First-principles data

[r2SCAN meta-GGA] CdAl4As4S [R3m]: volume = 23.2 Å³ per atom
[DFT (PBEsol)] Zr5CuIn3 [P-62m]: energy of formation = -0.29 eV per atom
[r²SCAN, against HSE06's band edges] α-Ga4GeO8, ruthenium atom occupying a germanium lattice site: defect's donor level, below the conduction-band bottom = 2.48 eV, defect's acceptor level, above the valence-band top = 3.67 eV, defect's deepest level, from the nearer band edge = 1.77 eV
[r²SCAN+rVV10] Hg7In32TcSe24 [P1], (-121) surface (remark: perhaps lowered by a distortion): surface energy = 0.41 J/m²